The (110) surface of fluorite-type NiSi2 (spin-unpolarized) was studied in GGA-PBEsol, where its work function equals 4.65 eV. Experimentally, NiSi2 (Fm-3m) has a work function of 5.03 eV.
The (102) surface of CoPdPt2 (P4/mmm) was studied in r²SCAN, where its work function equals 5.23 eV.
Within r²SCAN, the (110) surface of Ni12Si (Im-3) is found to have a work function of 4.59 eV.
Within r²SCAN, the (110) surface of RuAl2 (I4/mmm) is found to have a work function of 4.43 eV.
Within RPBE, the (10-11) surface of Pd3S2 (R32) is found to have a work function of 4.72 eV.
Within r²SCAN, the (211) surface of NiCuZn2 (Fm-3m) (spin-unpolarized) is found to have a work function of 4.39 eV.
The (100) surface of ordered TiGe0.5Si1.5 (C2) was studied in r²SCAN, where its work function equals 4.26 eV.
Within r²SCAN, the (101) surface of Y2SnSb (Cmcm) is found to have a work function of 3.84 eV.